DFT results

We ran r²SCAN on Si_C[0] (next to 4 Si) in WSiC2 (P3m1, trigonal) (relative to the pure elements, supercell of 32 atoms) and found that its ΔE_f is 3.51 eV.
When a nanosheet of MoVS4 (Pmma, orthorhombic) (1-layer) is calculated with PBE+D3(BJ), the electron work function is 5.93 eV.
We ran SCAN on V_W[0] (site 2 of 4) in W4S3Se5 (Pm, monoclinic) (calculated in a cell of 24 atoms) and found that its theoretical occupied-unoccupied gap is 0.024 eV.
We ran GGA-PBEsol on TiAu2 (I4/mmm) and found that its cell length a is 3.413 Å, its lattice parameter c is 8.458 Å, its mass per unit volume is 14.89 g/cc, its mean nearest-neighbour distance is 2.788 Å and its shortest interatomic distance is 2.788 Å. As measured, TiAu2 (I4/mmm) has a = 3.419 Å.
When anatase-type ZrO2 (I41/amd) is calculated with GGA-PBEsol, the cell length a is 4.000 Å and the lattice parameter c is 10.65 Å.
When In4P3N (P-43m, cubic) is calculated with r²SCAN (remark: doubtful), the mean density of states in a window of roughly ±0.4 eV centred on E_F is 0.034 states/eV per atom.
When the (11-20) facet of MgCdSe2 (R3m, rhombohedral) (thickness t = 8.6 Å) is calculated with HSE06@PBE, the theoretical smallest direct gap is 2.808 eV.
We ran MACE-MPA-0 (machine-learned potential) on Al3GaO6 (Cm, monoclinic) and found that its ΔH_mix relative to Ga2O3 (C2/m) and Al2O3 (C2/m) is 15.10 meV/atom.